Simulation summary

When CsRbCaCl4 in I4mm, No. 107 is calculated with hybrid DFT (HSE06), the computed E_gap is 6.21 eV. When ScZrGa4 in Imm2, No. 44 is calculated with DFT-PBEsol, the computed E_gap is 0.00 eV. We ran hybrid DFT (HSE06) on Co2NiAl3 in P3m1, No. 156 and found that its computed E_gap is 0.00 eV. When a (10-10)-oriented slab of InBiO2 (~9 Å thick, indexed on the ordered crystal's axes, outermost Bi replaced by Au) is calculated with HISS+SOC, the computed E_gap is 0.00 eV. When the (10-10) surface of Mg2LaAu4Zn in R-3m, No. 166 (6.5 Å thick film) is calculated with DFT (r2SCAN), the computed E_gap is 0.00 eV. When a 2D sheet of HfPt2S3Se3 in Cm, No. 8 (N = 2 layers) is calculated with HSE06+D3, the computed E_gap is 1.26 eV. When the (001) surface of Ta6RhPt5 in Immm (17.8 Å film) is calculated with optB86b-vdW, the computed E_gap is 0.00 eV. We ran DFT-PBEsol on the (110) surface of Sc3BiTe2 in I4/mmm, No. 139 (5.8 Å thick film) and found that its computed E_gap is 0.00 eV.